Calculated properties

compound; symmetry; system; theory; remark; result
TiGeO4; Cmmm; valence-band holes; r²SCAN with spin–orbit coupling; -; "thermopower at 900 K for a doping level of 1e+18 cm⁻³ 710 uV/K; thermopower at 900 K for a doping level of 1e+19 cm⁻³ 512 uV/K; thermopower at 900 K for a doping level of 1e+20 cm⁻³ 316 uV/K; thermopower at 900 K for a doping level of 1e+21 cm⁻³ 140 uV/K"
Pr-Ag-Pb compound PrAgPb; P63mc; valence-band holes; r²SCAN with spin–orbit coupling; The undoped crystal's own electrons and holes change the coefficient by 10 μV/K or more up to 10²⁰ per cm³ at 300 K, up to 10²⁰ at 600 K and up to 10²⁰ at 900 K, and the second set's often at heavier doping and lower temperature too. Those values, of which some even have their sign reversed, hang on the overlap, and on giving electrons and holes the same relaxation time. r2SCAN can close a real gap. In the DFT code and without spin-orbit coupling, HSE06 gives these bands no gap; "thermopower at 900 K for a doping level of 1e+18 cm⁻³ -33 uV/K; thermopower at 900 K for a doping level of 1e+19 cm⁻³ -33 uV/K; thermopower at 900 K for a doping level of 1e+20 cm⁻³ -26 uV/K; thermopower at 900 K for a doping level of 1e+21 cm⁻³ 40 uV/K"
cubic cesium strontium chloride; -; valence-band holes; HSE06 with spin–orbit coupling; -; "thermopower at 900 K for a doping level of 1e+18 cm⁻³ 845 uV/K; thermopower at 900 K for a doping level of 1e+19 cm⁻³ 647 uV/K; thermopower at 900 K for a doping level of 1e+20 cm⁻³ 448 uV/K; thermopower at 900 K for a doping level of 1e+21 cm⁻³ 251 uV/K"
Al4CdAs4Se; R3m; valence-band holes; r²SCAN with spin–orbit coupling; -; "thermopower at 900 K for a doping level of 1e+18 cm⁻³ 664 uV/K; thermopower at 900 K for a doping level of 1e+19 cm⁻³ 468 uV/K; thermopower at 900 K for a doping level of 1e+20 cm⁻³ 281 uV/K; thermopower at 900 K for a doping level of 1e+21 cm⁻³ 136 uV/K"
SrZrSiO5; C2/c; electrons; r²SCAN with spin–orbit coupling; -; "thermopower at 900 K for a doping level of 1e+18 cm⁻³ -722 uV/K; thermopower at 900 K for a doping level of 1e+19 cm⁻³ -524 uV/K; thermopower at 900 K for a doping level of 1e+20 cm⁻³ -329 uV/K; thermopower at 900 K for a doping level of 1e+21 cm⁻³ -155 uV/K"
sodium gold selenide (NaAuSe2); P21/c; conduction electrons; r²SCAN with spin–orbit coupling; The undoped crystal's own electrons and holes change the coefficient by 10 μV/K or more up to 10¹⁸ per cm³ at 900 K, and the second set's often at heavier doping and lower temperature too. Those values hang on the gap, and on giving electrons and holes the same relaxation time. r2SCAN usually makes a gap too narrow. HSE06 gives these bands a gap of 1.56 eV; "thermopower at 900 K for a doping level of 1e+18 cm⁻³ -548 uV/K; thermopower at 900 K for a doping level of 1e+19 cm⁻³ -554 uV/K; thermopower at 900 K for a doping level of 1e+20 cm⁻³ -361 uV/K; thermopower at 900 K for a doping level of 1e+21 cm⁻³ -162 uV/K"
AgTaO3; R-3c; holes; r²SCAN with spin–orbit coupling; -; "thermopower at 900 K for a doping level of 1e+18 cm⁻³ 886 uV/K; thermopower at 900 K for a doping level of 1e+19 cm⁻³ 688 uV/K; thermopower at 900 K for a doping level of 1e+20 cm⁻³ 490 uV/K; thermopower at 900 K for a doping level of 1e+21 cm⁻³ 292 uV/K"
chalcopyrite cadmium silicon diarsenide; -; valence-band holes; r²SCAN with spin–orbit coupling; -; "thermopower at 900 K for a doping level of 1e+18 cm⁻³ 646 uV/K; thermopower at 900 K for a doping level of 1e+19 cm⁻³ 453 uV/K; thermopower at 900 K for a doping level of 1e+20 cm⁻³ 274 uV/K; thermopower at 900 K for a doping level of 1e+21 cm⁻³ 131 uV/K"
yttrium tungsten nitride (YWN3); P21/m; conduction electrons; r²SCAN with spin–orbit coupling; -; "thermopower at 900 K for a doping level of 1e+18 cm⁻³ -594 uV/K; thermopower at 900 K for a doping level of 1e+19 cm⁻³ -396 uV/K; thermopower at 900 K for a doping level of 1e+20 cm⁻³ -207 uV/K; thermopower at 900 K for a doping level of 1e+21 cm⁻³ -65 uV/K"
Ba3Zr2S7; I4/mmm; electrons; r²SCAN with spin–orbit coupling; The undoped crystal's own electrons and holes change the coefficient by 10 μV/K or more up to 10¹⁸ per cm³ at 900 K, and the second set's often at heavier doping and lower temperature too. Those values hang on the gap, and on giving electrons and holes the same relaxation time. r2SCAN usually makes a gap too narrow. HSE06 gives these bands a gap of 1.24 eV; "thermopower at 900 K for a doping level of 1e+18 cm⁻³ -426 uV/K; thermopower at 900 K for a doping level of 1e+19 cm⁻³ -358 uV/K; thermopower at 900 K for a doping level of 1e+20 cm⁻³ -171 uV/K"
SrV2O2F8; C2/m; holes; HSE06 with spin–orbit coupling; The holes are so heavy that they may hop rather than move in bands, which the calculation assumes; "thermopower at 900 K for a doping level of 1e+18 cm⁻³ 875 uV/K; thermopower at 900 K for a doping level of 1e+19 cm⁻³ 677 uV/K; thermopower at 900 K for a doping level of 1e+20 cm⁻³ 478 uV/K; thermopower at 900 K for a doping level of 1e+21 cm⁻³ 278 uV/K"
monoclinic ErLiO2; -; valence-band holes; r²SCAN with spin–orbit coupling; -; "thermopower at 900 K for a doping level of 1e+18 cm⁻³ 832 uV/K; thermopower at 900 K for a doping level of 1e+19 cm⁻³ 634 uV/K; thermopower at 900 K for a doping level of 1e+20 cm⁻³ 435 uV/K; thermopower at 900 K for a doping level of 1e+21 cm⁻³ 235 uV/K"
indium orthoniobate; C2/m; valence-band holes; r²SCAN with spin–orbit coupling; -; "thermopower at 900 K for a doping level of 1e+18 cm⁻³ 825 uV/K; thermopower at 900 K for a doping level of 1e+19 cm⁻³ 627 uV/K; thermopower at 900 K for a doping level of 1e+20 cm⁻³ 429 uV/K; thermopower at 900 K for a doping level of 1e+21 cm⁻³ 236 uV/K"
magnesium boronitride; P4/mmm; valence-band holes; HSE06 with spin–orbit coupling; -; "thermopower at 900 K for a doping level of 1e+18 cm⁻³ 787 uV/K; thermopower at 900 K for a doping level of 1e+19 cm⁻³ 606 uV/K; thermopower at 900 K for a doping level of 1e+20 cm⁻³ 408 uV/K; thermopower at 900 K for a doping level of 1e+21 cm⁻³ 211 uV/K"
Sr2Sc2(B2O5)(BO3)2; P-1; holes; HSE06 with spin–orbit coupling; -; "thermopower at 900 K for a doping level of 1e+18 cm⁻³ 790 uV/K; thermopower at 900 K for a doping level of 1e+19 cm⁻³ 591 uV/K; thermopower at 900 K for a doping level of 1e+20 cm⁻³ 393 uV/K; thermopower at 900 K for a doping level of 1e+21 cm⁻³ 196 uV/K"
Li2TeO4; P4122; holes; HSE06 with spin–orbit coupling; The holes are so heavy that they may hop rather than move in bands, which the calculation assumes; "thermopower at 900 K for a doping level of 1e+18 cm⁻³ 888 uV/K; thermopower at 900 K for a doping level of 1e+19 cm⁻³ 690 uV/K; thermopower at 900 K for a doping level of 1e+20 cm⁻³ 492 uV/K; thermopower at 900 K for a doping level of 1e+21 cm⁻³ 295 uV/K"